Q: What does HSE06 hybrid DFT give for a neutral Pt vacancy (site 3 of 3) in PdPt3Ge2 (space group Pmc21) (24-atom cell)?
A: The mean density of states in a window of roughly ±0.4 eV centred on EF is 0.160 states/eV per atom.